Q: What does optB88-vdW//r2SCAN+rVV10 give for (cyclopentadienyl)tris(dimethylamido)hafnium adsorbed on a full inhibitor layer of (dimethylamino)trimethylsilane (bound by SiMe3(NMe2) + H* → SiC3H9* + C2H7N; 2.8 per nm²), less one molecule per cell, on amorphous SiO2 surface bearing 4.1 OH groups per nm² (1.45 nm² supercell) (remark: not checked against measurements; one patch of a glass that a learned potential made; the slab has a lower form)?
A: The molecular adsorption energy (negative if bound) is -1.03 eV.